clean (0001)-oriented α-Al2O3 surface, Cl atom (bonded to 3 F) of intact adsorbed ClF3, adsorbate coverage of 0.73 per nm² by r²SCAN+rVV10 (remark: at best metastable, as a reacted form is lower) => smallest bond length d(Cl–F) 1.59 Å, d_max(Cl–F) 1.94 Å, vertical offset Δz from the highest non-H atom of the pre-adsorption surface 2.5 Å